ordered W<sub>0.5</sub>Mo<sub>0.5</sub>GeSi in P4/mmm; PBEsol; lowest optical phonon at the zone centre (negative if imaginary): 135.8 cm⁻¹; resistivity from phonons at 300 K (in the basal plane): 21.71 μΩ cm; resistivity from phonons at 300 K (along c): 12.66 μΩ cm; electron-phonon coupling constant λ: 0.113; electrons' mean free path at 300 K: 27.57 nm